First-principles data

According to Boltzmann equation in the hybrid HSE06, with Mn's mass set to 9, ZnMnS2 [P-4m2] (temperature: 300, mass of: Mn, mass: 9.0) (remark: without scattering by spins) has a lattice thermal conductivity along the b axis at room temperature from the Boltzmann transport equation in HSE06 with the atomic mass of one element changed of 20.73 W/m·K and a κ_lat,c (300 K, BTE, HSE06, mass substitution on one element) of 16.98 W/m·K.
At the Boltzmann equation in the hybrid HSE06, with Cm's mass set to 175 level, Cu3In2CmO6 [C2/m, No. 12] (temperature: 300, grain: 50, mass of: Cm, mass: 175.0) (remark: without scattering by spins) shows a lattice thermal conductivity along the b axis at room temperature from the Boltzmann transport equation in HSE06 with the atomic mass of one element changed of 7.62 W/m·K, a κ_lat,c (300 K, BTE, HSE06, mass substitution on one element) of 10.36 W/m·K and a direction-averaged κL (50 nm grains, 300 K, HSE06 phonon BTE, one element's mass modified) of 4.27 W/m·K.
At the Boltzmann equation in the hybrid HSE06, with Cu's mass set to 106.4 level, CuPdO2 [Pmna] (temperature: 300, mass of: Cu, mass: 106.4) (remark: without scattering by spins) shows a lattice thermal conductivity along the b axis at room temperature from the Boltzmann transport equation in HSE06 with the atomic mass of one element changed of 58.84 W/m·K and a κ_lat,c (300 K, BTE, HSE06, mass substitution on one element) of 60.42 W/m·K.